First-principles data

2-atom Ag cluster on α-SiO₂(101) (cristobalite) with a surface F density of 4.9 nm⁻², minimum-energy configuration found, non-reacted with the surface
functional: rev-vdW-DF2
remark: the same calculation in r2SCAN+rVV10 missed its lab check; a cluster changed between flat and heaped in this method
−E_form per atom of the adsorbed cluster, relative to isolated adatoms (positive = stable): 0.87 eV
energy required to detach a single atom from the cluster onto the bare surface as an isolated adatom: 1.75 eV
E_f/atom, referenced to the bulk metal: 1.74 eV
average binding energy per atom of the supported cluster, free-atom reference (positive = bound): 1.03 eV

InGaZnO₄ (amorphous, low density, 5.24 g/cm³), O atom (bonded to 3 In and 1 Zn at 2.11 to 2.29 Å), defect-free quenched configuration #7
functional: r2SCAN meta-GGA
remark: such values missed their lab check; a learned potential made the glass; the sign means little, as η is near 1
¹⁷O quadrupolar coupling constant C_Q: 3.10 MHz
η_Q: 0.97

C2 adsorbed on Ru(0001) precovered with 7.9 CO per nm², 1.02 nm² cell
functional: rev-vdW-DF2
net QTAIM charge on the adsorbate: -0.84 e
ΔΦ_ads: 0.31 eV
maximum harmonic vibrational wavenumber of the adsorbate: 1296 cm^-1

H-terminated Si(111) (one H per surface Si atom), band of the bend of SiH bonded to three Si (18 modes per cell), simulation cell of 1.2 nm²
functional: r2SCAN+rVV10
remark: not checked against measurements; this method's intensities are noisy on Si and Ge, and weak ones by twofold or more
infrared intensity I_⊥ (per cell, field perpendicular to the surface plane): 0.1 km/mol